Computed values

Crystal	System	Method	Remark	Electronic contribution to the reaction energy [eV]	Thermodynamic driving force as ΔG of reaction at 200 °C, each gas at 1 bar [eV]	Thermodynamic driving force as ΔG of reaction at 300 °C, each gas at 1 bar [eV]	Thermodynamic driving force as ΔG of reaction at 400 °C, each gas at 1 bar [eV]
the reaction Ni(CO)4(g) + 2/3 Si3H8(g) → NiSi2(s) + 4 CO(g) + 8/3 H2(g)	-	r²SCAN+rVV10//rev-vdW-DF2	this method missed its lab check, putting depositions too far uphill	1.41	-1.72	-2.30	-2.89
reaction Rh(EtCp)(cod)(g) + 15 NH3(g) → Rh(s) + 15 HCN(g) + 51/2 H2(g)	cod: 1,5-cyclooctadiene	optB88-vdW//rev-vdW-DF2	this method missed its lab check, putting depositions too far uphill	31.47	9.62	6.30	2.92
reaction 2 Al(CH3)3(g) + MoO2F2(g) → Mo(s) + 2 AlF(g) + 2 CO(g) + 3 H2(g) + 4 CH3(g)	-	rev-vdW-DF2	this method missed its lab check, putting depositions too far uphill	11.86	5.94	4.91	3.88
reaction 3 Rh(Me-amd)(CO)2(g) + 4 SiH4(g) → Rh3Si4(s) + 3 CH3NCCH2(g) + 3 HCN(g) + 6 CO(g) + 25/2 H2(g)	Me-amd: N,N'-dimethylacetamidinate	r²SCAN+rVV10//rev-vdW-DF2	this method missed its lab check, putting depositions too far uphill	9.24	-3.68	-5.95	-8.25
reaction Cu(hfac)(vtms)(g) + 3/2 [AlI3]2(g) + 7/2 H2(g) → CuAl2(s) + Al(hfac)I2(g) + vtms(g) + 7 HI(g)	hfac: hexafluoroacetylacetonate, vtms: vinyltrimethylsilane, SiC5H12	rev-vdW-DF2	this method missed its lab check, putting depositions too far uphill	5.48	3.00	2.53	2.08
reaction Co(Me-amd)2(g) + 2 SiH3N(CH3)2(g) → CoSi2(s) + 2 CH3NC(CH3)NCH2(g) + 2 CH3NCH2(g) + 5 H2(g)	Me-amd: N,N'-dimethylacetamidinate	RPBE//rev-vdW-DF2	this method missed its lab check, putting depositions too far uphill	2.44	-1.83	-2.56	-3.29
the reaction Ru(cymene)(tmm)(g) + 2 (CH3)3CNH2(g) → Ru(s) + 10 C2H4(g) + 2 HCN(g)	cymene: p-cymene, tmm: trimethylenemethane	r²SCAN+rVV10//rev-vdW-DF2	this method missed its lab check, putting depositions too far uphill	11.40	3.35	1.86	0.40
reaction Ru(CO)4(g) + 3 [AlH(CH3)2]2(g) → RuAl6(s) + 4 CO(g) + 3 H2(g) + 12 CH3(g)	-	optB88-vdW//rev-vdW-DF2	this method missed its lab check, putting depositions too far uphill	23.60	12.64	10.65	8.69
reaction 1/2 Ir(s) + N2O(g) → 1/2 IrO2(s) + N2(g)	-	optB88-vdW//rev-vdW-DF2	not checked against measurements	-1.89	-1.82	-1.80	-1.78
the reaction 2 RuAl(s) + Al(CH3)3(g) → Ru2Al3(s) + 3/4 C(s) + 9/4 CH4(g)	-	RPBE//rev-vdW-DF2	this method missed its lab check, putting depositions too far uphill	-1.98	-2.27	-2.34	-2.40
the reaction Rh(C2H4)2Cp(g) + 2 AlH(CH3)2(g) → RhAl(s) + AlCp(g) + 1/3 CH2CHCCH(g) + 2 C2H4(g) + H2(g) + 8/3 CH4(g)	-	r²SCAN+rVV10//rev-vdW-DF2	this method missed its lab check, putting depositions too far uphill	-2.22	-4.37	-4.80	-5.21
IrH(PF3)4(g) + 2 O2(g) → Ir(s) + 4 POF3(g) + (1/2) H2(g)	-	rev-vdW-DF2	this method missed its lab check, putting depositions too far uphill	-9.08	-9.91	-10.07	-10.22
the reaction Ir(acac)(CO)2(g) + Al(CH3)3(g) → IrAl(s) + CH3C(O)CHCCH2(g) + 2/3 CH3CCH(g) + 3 CO(g) + 11/3 H2(g)	acac: acetylacetonate	r²SCAN+rVV10//rev-vdW-DF2	this method missed its lab check, putting depositions too far uphill	5.64	0.80	-0.03	-0.85
reaction 1/3 IrAl(s) + Al(CH3)2Cl(g) → 1/3 AlCl3(s) + 1/3 IrAl3(s) + 1/2 C(s) + 3/2 CH4(g)	-	rev-vdW-DF2	this method missed its lab check, putting depositions too far uphill	-1.32	-1.18	-1.15	-1.12
the reaction TiBr4(g) + 6 SiH4(g) → TiSi2(s) + 4 SiH3Br(g) + 6 H2(g)	-	r²SCAN+rVV10//rev-vdW-DF2	this method missed its lab check, putting depositions too far uphill	0.04	-1.66	-1.98	-2.32
reaction 5 Mo((CH3)3CN)2(N(CH3)2)2(g) + 3 SiCl4(g) → Mo5Si3(s) + 10 CH3C(CH2)CH3(g) + 10 CH3NCH2(g) + 4 H2(g) + 5 N2(g) + 12 HCl(g)	-	r²SCAN+rVV10//rev-vdW-DF2	this method missed its lab check, putting depositions too far uphill	28.00	0.65	-4.27	-9.19